We ran r2SCAN+rVV10 on I-42d CuGaS2 (101) on F-43m GaAs (110) and found that its work of separation is 0.774 J/m², its shortest distance across is 2.29 Å and its interface dipole is 0.177 eV.
We ran r2SCAN+rVV10 on Fm-3m Al (111) on I4/mmm TaNi2 (110), coincidence cell 4 and found that its work of separation is 3.64 J/m², its shortest distance across is 2.31 Å and its contact potential is -0.669 eV.
When Pnma PdSi (111) on P-3m1 ZrS2 (0001) is calculated with r2SCAN+rVV10 (remark: this method failed a lab check: work of separation), the work of separation is 0.789 J/m².
When Pm-3m Ni3Ge (111) on Fm-3m Al (111), coincidence cell 2 is calculated with r2SCAN+rVV10, the work of separation is 3.35 J/m², the shortest distance across is 2.33 Å and the contact potential is 0.851 eV.
When the N-terminated Ta2N (0001)/K (110) interface is calculated with r2SCAN+rVV10, the work of separation is 1.05 J/m², the work of adhesion (at most twice the metal's surface energy) is 0.265 J/m², the contact angle is 0 degrees and the spacing is 2.19 Å.
We ran r2SCAN+rVV10 on Fm-3m Pb (110) on Ia-3 Dy2O3 (110) (remark: this method failed a lab check: work of separation) and found that its work of separation is 0.676 J/m².
When P-3m1 PtSe2 (0001) on R-3m LiCoO2 (0001) is calculated with r2SCAN+rVV10 (remark: this method failed a lab check: work of separation), the work of separation is 0.544 J/m².
We ran r2SCAN+rVV10 on Pbcn FeAl3Si2 (001) on I4/mmm SnF4 (001) (remark: this method failed a lab check: work of separation) and found that its work of separation is 2.90 J/m².
We ran r2SCAN+rVV10 on R-3 ZnPtF6 (01-12) on Cm ScAl3N4 (010) [wurtzite (11-20)] and found that its work of separation is 2.09 J/m², its shortest distance across is 1.72 Å and its interface dipole is 3.01 eV.
When P-4m2 InGaP2 (112) [zincblende (110)] on Pnma BaCu2Se2 (100) is calculated with r2SCAN+rVV10, the work of separation is 1.26 J/m², the shortest distance across is 2.20 Å and the interface dipole is 0.0196 eV.
When Fm-3m Ir (111) on P-3m1 BaMg2Sb2 (0001) is calculated with r2SCAN+rVV10 (remark: this method failed a lab check: work of separation), the work of separation is 2.38 J/m².
When P4/nmm ZrS (001) on Fm-3m TaN (100) is calculated with r2SCAN+rVV10, the work of separation is 0.911 J/m², the shortest distance across is 2.62 Å and the contact potential is 0.439 eV.
We ran r2SCAN+rVV10 on F-43m AlP (111)A on P6_3mc ZnS (0001)B [4H polytype] and found that its work of separation is 2.50 J/m², its shortest distance across is 2.26 Å and its interface dipole is -0.622 eV.
When F-43m ZnS (100) on Pnma Cd2GeAs4 (101), coincidence cell 2 is calculated with r2SCAN+rVV10, the work of separation is 0.793 J/m², the shortest distance across is 2.47 Å and the interface dipole is 0.0963 eV.
When the TiC (001)/In (101) interface is calculated with r2SCAN+rVV10, the work of separation is 1.75 J/m², the work of adhesion (at most twice the metal's surface energy) is 1.03 J/m², the contact angle is 0 degrees and the spacing is 2.34 Å.
We ran r2SCAN+rVV10 on R-3m KBiS2 (10-14) on F-43m CdSe (110) and found that its work of separation is 0.448 J/m², its shortest distance across is 2.58 Å and its interface dipole is -1.13 eV.